DFT results

Pt3Ag5 [P4/mmm] by r2SCAN meta-GGA => formation energy per atom 0.00 eV atom⁻¹
orthorhombic Ti₃WMo₂B₄ [Amm2, orthorhombic], Nᵢ⁰ defect, 30-atom cell, μ_i = μ_i(pure element) by r2SCAN-L (remark: doubtful: it includes the strain energy of another functional's geometry) => defect formation energy -0.19 eV
trigonal CoNi₂(0001) surface [P-3m1, trigonal], film 18.0 angstroms in thickness by r2SCAN-L => work function Φ 4.80 eV
orthorhombic NaGaBr₄ [Pnma, orthorhombic], V_Br⁰ defect (site 2 of 3), simulation box of 24 atoms by r2SCAN meta-GGA => calculated largest spacing between adjacent energy levels near the Fermi level 1.461 eV, calculated HOMO-LUMO gap 1.247 eV
beta-U₂N₃(0001) surface, film 11.3 angstroms in thickness by DFT-LDA => calculated energy band gap 0.00 eV
monoclinic Cd₂ZnWO₆(010) surface [P2₁/c, monoclinic], film 5.5 angstroms in thickness by r2SCAN meta-GGA => γ_surf 0.78 J m-2
tetragonal Ti₅Mn₄Cu(110) surface [P4/mmm, tetragonal], film 8.4 angstroms in thickness by DFT (PBEsol) => γ_surf 2.56 J m-2
Au2GeBi2 [P-1], (001) surface, 9.0 Å film by DFT-LDA (remark: doubtful) => work function Φ 4.08 eV
tetragonal K₂NaCdF₆ [I4/m, tetragonal] by PET-MAD-S 1.6 (machine-learned potential) => lowest zone-center optical phonon frequency (negative if imaginary) 36.31 cm⁻¹
rhombohedral AgZn₂Ga(11-20) surface [R3m, rhombohedral], film 7.3 angstroms in thickness by HSE06 hybrid DFT (remark: doubtful: it includes the strain energy of another functional's geometry) => γ_surf 0.75 J m-2
GeC [P2/m], sheet, 1 layer by HISS => calculated energy band gap 0.81 eV
tetragonal Ga₂SiSe(110) surface [I-42d, tetragonal], film 8.0 angstroms in thickness by DFT-LDA => ionization energy 5.18 eV
Na2CrF4 [P21/c], (010) surface, 9.4 Å film by PBEsol+DMFT => largest lasting magnetic moment of any d shell in the paramagnetic regime 3.922 Bohr magnetons, max. d-shell μ_inst 3.950 Bohr magnetons
Hf₂TaSSe₅, V_Hf⁰ defect (next to 2 S and 4 Se) in a sheet, simulation box of 27 atoms by r2SCAN meta-GGA (remark: doubtful) => average DOS within approximately ±0.4 eV of the Fermi level 0.243 states/eV per atom
V₂FePt₃, thin film exposing the (010) face, thickness ≈ 11 Å, indexed as {110} in the underlying tetragonal cell, Co substituted for the outermost Pt by PBEsol+DMFT => largest lasting magnetic moment of any d shell in the paramagnetic regime 0.865 Bohr magnetons, max. d-shell μ_inst 2.175 Bohr magnetons, quasiparticle mass renormalisation 1.944
monoclinic Hf₂Ni₃Cu₄(001) surface [C2/m, monoclinic], film 18.1 angstroms in thickness by DFT (PBEsol) => γ_surf 1.89 J m-2